First-principles data

triclinic CdBiAsO$_5$ (space group P$\bar{1}$)
functional: mTASK
computed electronic band gap: 4.79 eV

UCuGa (space group P63/mmc), (10-10) surface, 4.0 Å film
functional: DFT (LDA)
computed electronic band gap: 0.00 eV

Mg3La4Sc, (110) film, about 11 Å thick
functional: HSE03
computed electronic band gap: 0.00 eV

trigonal PtCu$_4$Ga (space group P$\bar{3}$m1)
functional: DFT-PBEsol
computed electronic band gap: 0.00 eV

In₂SSeTe (space group Cm, #8), two-dimensional (2D) nanosheet, 2 ML
functional: r2SCAN+D3(BJ)
computed electronic band gap: 0.00 eV

orthorhombic InGaAsSb(110) slab (space group P222$_1$), 13.0 Å film
functional: HSE12+SOC
computed electronic band gap: 1.22 eV

trigonal PdNi$_2$(10$\bar{1}$0) slab (space group P$\bar{3}$m1), 9.0 Å film
functional: DFT-HSE06
computed electronic band gap: 0.00 eV

orthorhombic ZrCoGe(001) slab (space group Pnma), 14.3 Å film
functional: DFT-PBEsol
computed electronic band gap: 0.00 eV